Simulation summary

Within r2SCAN+rVV10, the reaction Si-H* + MoO2Cl2 → Si-Cl* + MoHO2Cl (ligand's swap with surface hydrogen) on 2×1-reconstructed Si(100) with each dimer atom terminated by one H (1.18 nm² cell) is found to have a d(Si–Cl) at the TS (bond formed) of 2.41 Å, a d(Mo–H) at the TS (bond formed) of 1.82 Å, a TS bond length of the Si–H bond that is cleaved of 1.78 Å, a TS bond length of the Mo–Cl bond that is cleaved of 2.48 Å and a lower bound on the size of the imaginary frequency along the reaction coordinate at the TS of 71 1/cm.